Calculated properties

Within harmonic transition-state theory on r2SCAN+rVV10//rev-vdW-DF2, the reaction CH2N* → CH2* + N* on Al/Ru-terminated RuAl(110) (remark: the same calculation in rev-vdW-DF2 missed its lab check on barriers; the slab's lower magnetic state isn't used) is found to have a base-10 logarithm of the forward reaction rate constant in s⁻¹ at 200 °C of -3.2, a base-10 logarithm of the forward reaction rate constant in s⁻¹ at 300 °C of -0.3, a base-10 logarithm of the forward reaction rate constant in s⁻¹ at 400 °C of 1.8 and a lg(k_rev/s⁻¹) at 300 °C, site-normalised, unit coverages of -2.7.
An O atom (bonded to 3 Ga; 2.59 Å from the defect) at interstitial H (charge -1; as H on metal; nearest metals Ga at 1.9 Å, In at 1.9 Å, Ga at 3.0 Å, Ga at 3.2 Å and Ga at 3.5 Å) in indium gallium oxide (amorphous, 1 In per 5 Ga) was studied in r²SCAN (remark: not checked against measurements; a learned potential made the glass; usually not the lowest form at this charge; without the cell's charged background, about 0.2 eV higher per unit of positive charge; with the core hole its sign may differ), where its O 1s BE shift (initial state only) vs. mean O BE of the defect-free film equals 0.24 eV and its O 1s binding energy shift in the initial-state approximation, relative to the same atom without the defect equals 0.30 eV.
Within r2SCAN on HSE06 geometries, Zn_Si-Na_i in c-Si (charge 0, spin 1/2, about Cs symmetry, nucleus: Si with 3 Si at 2.33 to 2.41 Å, 1 Zn at 2.71 Å and 1 Na at 2.77 Å, with the most spin) (remark: probably depends on the cell's size; the isotropic part lacks core polarization) is found to have a ²⁹Si isotropic hyperfine coupling constant of -101 MHz and a silicon-29 dipolar hyperfine coupling constant (A∥ − A_iso)/2 of -32.6 MHz.
Within r²SCAN, Te_P-H_i in zinc-blende GaP [F-43m] (charge 0, atom: P with 4 Ga at 2.34 to 2.36 Å, 2.9 Å from the defect) is found to have a P Bader charge q (ground state) of -0.80 e and a P Bader charge variation ΔQ with respect to the perfect lattice of 0.00 e.
grain-boundary Be in bcc Mo, S3 (112)[1-10] symmetric tilt boundary (solute swapped for a Mo atom 1.4 Å from the plane of the boundary, one per 0.73 nm² of boundary area) was studied in r²SCAN (remark: this method missed its lab check), where its segregation energy relative to a substitutional site in bulk Mo (negative = favorable segregation) equals -0.18 eV.
Within r2SCAN on r2SCAN+rVV10 geometries, the reaction Se-Se + H2O → Se-OH + H-Se of one molecule with one Se-Se bond in amorphous As2Se3 (at one 2.37 Å bond picked as typical, with the attacked Se bonded to 1 Se and 1 As, and the leaving Se to 1 Se and 1 As at an angle of 101° to the bond) (remark: the same calculation in r2SCAN+rVV10 missed its lab check on reaction energies; a learned potential made the glass) is found to have an overall reaction energy from the free gas molecule and guest-free glass to the product (negative if downhill) of 1.31 eV.
gaseous SnF3I (name: trifluoroiodotin) was studied in binary-encounter-Bethe (BEB) theory on G0W0 levels//ωB97X-D3(BJ) (remark: not checked against measurements), where its k_ion (Maxwellian electrons, kBT = 2 eV) equals 1.5e-16 m³/s, its k_ion (Maxwellian electrons, kBT = 3 eV) equals 1.5e-15 m³/s, its k_ion (Maxwellian electrons, kBT = 5 eV) equals 1.2e-14 m³/s and its k_ion (Maxwellian electrons, kBT = 10 eV) equals 6.7e-14 m³/s.
Within RPBE//rev-vdW-DF2, SiH2I adsorbed on Si-terminated CoSi2(111) precovered with 5.4 Co per nm² (1.12 nm² cell) (remark: the same calculation in rev-vdW-DF2 missed its lab check on clean surfaces) is found to have a formation energy relative to SiH4(g), HI(g) and H2(g) of -2.65 eV and a ΔΔE_ads vs. clean surface (positive = weaker binding) of -1.56 eV.
Within optB88-vdW//rev-vdW-DF2, the reaction SiH(CH3)3* → SiH(CH3)2* + CH3* on Ir(111) precovered with 1.9 hfac per nm² (1.61 nm² cell, hfac: hexafluoroacetylacetonate) (remark: the same calculation in rev-vdW-DF2 missed its lab check on clean surfaces' barriers; the barrier may be too high, as the path starts above the reactants' lowest state; further bonds break past the saddle) is found to have a barrier height from the adsorbed reactant to the transition state of 1.78 eV and an ETS relative to the gas-phase reactant of 1.08 eV.
an O vacancy with added 2 F near the interface of SiO2 on the polar faces of 4H-SiC (0.7 Å into the amorphous SiO2 from interface 2, the C face (000-1) of 4H-SiC against SiO2) was studied in r²SCAN (remark: one site in one model; its depth differs with its charge; not checked against measurements), where its binding energy (positive if bound) relative to 2 separate atoms of interstitial F 7.3 Å into the 4H-SiC (Fermi level at the CBM of 4H-SiC) equals 7.43 eV.
Within harmonic transition-state theory on RPBE//rev-vdW-DF2, the reaction Si2H6* → SiH3SiH2* + H* on Si-terminated IrSi(011) (axes b < a < c) precovered with 8.9 Cl per nm² (1.57 nm² cell) (remark: the reactant is unbound in this method, so this means little) is found to have a base-10 logarithm of the forward reaction rate constant in s⁻¹ at 200 °C of -9.6, a base-10 logarithm of the forward reaction rate constant in s⁻¹ at 300 °C of -6.2 and a base-10 logarithm of the forward reaction rate constant in s⁻¹ at 400 °C of -3.8.
Interstitial H (charge +1; 2.1 Å into the amorphous InGaZn4O7 from the interface; nearest its centre are H at 0.0 Å, O at 1.0 Å and O at 2.4 Å) in a stack of amorphous Al2O3/amorphous InGaZn4O7 heterostructure was studied in PBEsol on HSE06 geometries (remark: atoms' shifts narrowly missed their lab check; one small model of the interface), where its defect-induced initial-state O 1s CLS of a single atom at 1.0 Å from the centre of the defect equals 1.63 eV, its average initial-state O 1s BE shift due to the defect for 2 atoms 2.4 Å from its center equals 0.31 eV, its defect-induced initial-state Zn 2p CLS of a single atom at 2.4 Å from the centre of the defect equals 0.22 eV, its defect-induced initial-state Zn 2p CLS of a single atom at 2.5 Å from the centre of the defect equals 0.31 eV, its defect-induced initial-state In 3d CLS of a single atom at 2.5 Å from the centre of the defect equals 0.40 eV and its defect-induced initial-state O 1s CLS of a single atom at 2.6 Å from the centre of the defect equals 0.16 eV.
Sc on Cd's site in wurtzite CdS [P63mc] was studied in r2SCAN+rVV10, where its Q_Bader(Sc), q = +1 equals 1.87 e.
Bismuth diffusion via vacancies in cubic Al3Sc [Pm-3m] (substituting for Al, as a complex with a vacant Al site) was studied in PBEsol on r2SCAN geometries (remark: the same calculation in r2SCAN missed its lab check), where its Ea for diffusion at constant cv equals 0.58 eV.
Within r²SCAN, an O atom (bonded to 1 Ga and 2 Zn; 2.56 Å from the defect) at an O vacancy holding one H (charge -1; as H on metal; the missing O was bonded to 1 Ga and 3 Zn; nearest metals Ga at 1.7 Å, Zn at 1.8 Å, Zn at 2.3 Å, Zn at 2.6 Å and Zn at 3.1 Å) in gallium zinc oxide (amorphous, 1 Ga per 5 Zn) (remark: such values missed their lab check; a learned potential made the glass; it may ionize in a larger cell; metals trap two of the electrons, and in HSE06 such forms are almost never as stable as charge +1) is found to have an electric quadrupole coupling constant C_Q of the O-17 nucleus of 4.35 MHz and an EFG asymmetry parameter η of 0.65.
Within r2SCAN + transition-state theory, amorphous indium tungsten oxide (In:W = 5:1 in atomic ratio) with interstitial hydrogen (average over sites) (remark: a learned potential made the glass; not checked against measurements; leaves out hops that are too fast for the theory, which lowers the mean) is found to have a base-10 logarithm of the transition-state-theory rate (per second) of the lowest-barrier proton migration step to another O, q = +1, 250 °C of 5.8 and a base-10 logarithm of the transition-state-theory rate (per second) of the lowest-barrier proton migration step to another O, q = +1, 400 °C of 7.3.
Within DD-r2SCAN, a Tc dopant on a Zn site in zinc oxide (overall spin moment 3 μB when the defect charge is +2, 4 μB when it is +1, metastable arrangement when it is +2) (remark: such barriers missed their lab check, and real ones can be far lower) is found to have a classical e⁻ capture barrier (CCD curve crossing, q_initial = +2) of 0.00 eV, an Eb (Marcus), electron capture, q = +2 of 0.00 eV and a Marcus barrier for hole capture in charge state +1 of 0.19 eV.
Within HSE06-D3(BJ), the band of the umbrella of CH3 bonded to Si (3 modes per cell) at the reacting site after the step O-H* + SiMe3(NMe2) → O-SiMe3* + HNMe2 on α-cristobalite SiO2(101) with 4.9 single silanols per nm² (1.6 nm² cell) (remark: such values missed their lab check in r2SCAN+rVV10; the product may have lower forms) is found to have an intensity-weighted band center in the harmonic approximation of 1273 1/cm.
A C atom (bonded to 3 H and C; one of 8 alike) of intact adsorbed Hf(OiPr)4 on surface-hydroxylated m-HfO2(-111) (2.3 OH_t and 2.3 OH_br per nm²) (adsorption density 0.57 nm⁻²) was studied in PBEsol ΔSCF on r2SCAN+rVV10 geometries (remark: not checked against measurements), where its core-level C 1s binding-energy shift (relative to C bonded to 3 H and C in gaseous Hf(OiPr)4) equals -0.70 eV.
Within HISS, interstitial O near the interface of SiO2 on Si0.5Ge0.5(001) strained to Si (d = 2.4 Å from interface 1 into a-SiO2, bonding: 2 Si (q = 0), 2 Si (q = -2)) (remark: one site in one model; one charge is only metastable; the defect moves or rebonds away from this site; its depth differs with its charge; the same calculation in HSE06 missed its lab check) is found to have a 0/-1 CTL relative to the Si0.5Ge0.5 VBM of -0.01 eV.
Within r2SCAN+rVV10, the reaction Sn-O + HBr → Sn-Br + H-O of one molecule with one Sn-O bond in amorphous SnO2 (at one 1.98 Å bond picked for a low product, with the attacked Sn bonded to 6 O, and the leaving O to 2 Sn at an angle of 125° to the bond, in the product) (remark: a learned potential made the glass; other bonds change too; the molecule falls apart with no barrier) is found to have a net charge on the attacked Sn by Bader partitioning of 2.45 e, a QTAIM charge of the leaving O atom of -1.27 e, an AIM charge on the bromine atom from the reactant molecule of -0.43 e and a q_Bader(transferred H) of 0.66 e.
Within PBEsol on HSE06 geometries, Ga on Si's site next to Mg on Si's site in 4H-SiC [P63mc] (4H polytype, charge 0, spin 3/2, on the hexagonal site of Si and the quasi-cubic site of Si, about Cs symmetry, nucleus: Mg with 4 C at 2.08 to 2.17 Å, part of the defect, 2.08 Å from the atom with the most spin) (remark: the isotropic part lacks core polarization) is found to have an isotropic part of the ²⁵Mg hyperfine tensor of 2.25 MHz and a ²⁵Mg axial hyperfine parameter b (A∥ = a + 2b) of 0.40 MHz.
An O atom (neighbours Ga at 1.80 Å (which has 4 O), Zn at 1.88 Å (4 O), Ga at 2.02 Å (5 O)) in gallium zinc oxide (amorphous, 2 Ga per 1 Zn) (undefected host, quenched structure no. 1, broadening width 1 eV, energies corrected to reproduce the experimental peak in ZnO) was studied in LAK with a full core hole on r2SCAN geometries (remark: such values missed their lab check; a learned potential made the glass), where its oxygen K-edge XAS onset (0.25 Mb cross-section threshold) equals 532.32 eV, its absorption-weighted mean photon energy ⟨E⟩ at the O K edge from 528 to 548 eV equals 538.98 eV, its position of the 1st of 3 absorption peaks at the O K edge equals 534.3 eV, its photon energy of O K-edge absorption peak 2 of 3 equals 537.8 eV and its O K-edge absorption peak energy (3rd of 3 peaks) equals 544.4 eV.
Within DD-r2SCAN, the V_Ca defect in cubic CaF2 [Fm-3m] (total spin moment of 1 μB in the -1 charge state and 0 μB in the -2 charge state) (remark: such values missed their lab check) is found to have a structural relaxation energy of the q = -1 state from the atomic positions of the q = -2 state of 2.59 eV and a structural relaxation energy of the q = -2 state from the atomic positions of the q = -1 state of 4.14 eV.
Within HSE, a •N≡Ga3 center near the interface of Al2SiO5 on GaN(0001) (1.1 Å into the GaN from interface 2, the N face, (000-1), of GaN against Al2SiO5, total charge +1, reaction: among the atoms of N-H + H on an anion, a step that breaks N-H and O-H and forms N-H and O-H) (remark: one path at one site in one model; a more direct path may be much lower; more than one step, with one saddle converged; not checked against measurements) is found to have a saddle-point energy referenced to the lone neutral dangling bond, a free H2 molecule and a hole at the GaN VBM of -2.56 eV.
Y on C's site in Si2CN4 [Aea2] (with chemical potentials relative to the elements of -5.13 eV for Y and 0 eV for C) was studied in r2SCAN with HSE06 band edges (remark: the host itself is unstable; the chemical potentials are unsure; not converged with the cell's size; an unsure finite-size correction; not checked against measurements), where its ΔEf(q = +3) with the Fermi energy at the VBM equals 1.12 eV.
cubic NbN [Fm-3m] (under [111] uniaxial compressive stress) was studied in r²SCAN (remark: in r2SCAN the structure is unstable, or nearly so, even before it's strained), where its deformation energy (0.8% compressive strain) equals 0.4 meV atom⁻¹, its deformation energy (2% compressive strain) equals 2.6 meV atom⁻¹, its deformation energy (4% compressive strain) equals 11.8 meV atom⁻¹, its deformation energy (6% compressive strain) equals 29.7 meV atom⁻¹, its deformation energy (8% compressive strain) equals 56.7 meV atom⁻¹ and its deformation energy (10% compressive strain) equals 91.9 meV atom⁻¹.
Within r2SCAN+rVV10, NF3 adsorbed on bare Ta(110) (coverage 0.81 per nm², intact) (remark: at best metastable, as a reacted form is lower in r2SCAN+rVV10) is found to have an E_def(surface) of 0.07 eV, a ΔE_def of the adsorbate of 0.01 eV, an E_int between the deformed adsorbate and surface of -0.43 eV, an Ec^nl contribution to E_ads of -0.22 eV, a ΔZPE of adsorption of -0.01 eV and a highest adsorbate harmonic frequency of 813 1/cm.
Within ωB97M-V//ωB97X-D3(BJ), the gas-phase insertion RhCl(CO)2 + GeH2 → Rh(GeH2Cl)(CO)2 (remark: this method missed its lab check on transition metals' reaction enthalpies; the bond is only partly broken in the product) is found to have a heat of reaction ΔH at 298 K of -242.4 kJ/mol, a Gibbs free energy of reaction at 100 °C and 1 bar of -179.5 kJ/mol, a Gibbs free energy of reaction at 200 °C and 1 bar of -162.4 kJ/mol, a Gibbs free energy of reaction at 300 °C and 1 bar of -145.3 kJ/mol and a Gibbs free energy of reaction at 400 °C and 1 bar of -128.3 kJ/mol.
Ir(EtCp)(CO)2 + OH → Ir(cyclo[C(CH2CH2)CHCHCHCH])(CO)2 + H2O (gas-phase abstraction) was studied in ωB97X-D3(BJ), where its first reactant's reacting C–H bond length equals 1.10 Å, its C-H Mayer BO (reacting bond, reactant 1) equals 0.97, its q(Ir) (Hirshfeld, reactant 1) equals 0.04 e and its first-reactant Hirshfeld net charge on the reacting C equals -0.12 e.
Within r²SCAN, the 13 O atoms (those within 4 Å of the defect) at interstitial H (charge -1; as H on metal; nearest metals In at 1.9 Å, In at 1.9 Å, In at 3.2 Å, In at 3.2 Å and In at 3.5 Å) in indium zinc oxide (amorphous, 5 In per 1 Zn) (remark: not checked against measurements; a learned potential made the glass; usually not the lowest form at this charge; includes a lasting rearrangement of the glass; without the cell's charged background, about 0.2 eV higher per unit of positive charge) is found to have an average initial-state O 1s core-level binding energy shift relative to the same atoms in the defect-free structure of 0.04 eV.
Within HSE06 on r2SCAN+rVV10 geometries, Al0.75Sc0.25N in the zinc blende structure with hafnium occupying 4.17% of the cation sites and carbon 4.17% of the anion sites (no applied stress, one SQS realization with cell contents Al34Sc12Hf2C2N46) (remark: not checked against measurements) is found to have a relative energy (wurtzite phase = 0) of 123.2 meV per formula unit.